First-principles data

Q: What does DFT-PBEsol give for a neutral aluminum antisite on the arsenic site in Nb4AlC2As (P-6m2) (periodic cell with 32 atoms)?
A: The N(E) within ~0.4 eV of EF is 0.362 states/eV per atom.

Task: estimate the optB86b-vdW result for lead substituting for antimony in PdNiSb (F-43m) (sublattice concentration 1/8).
Answer: N(E) within ~0.4 eV of EF 0.695 states/eV per atom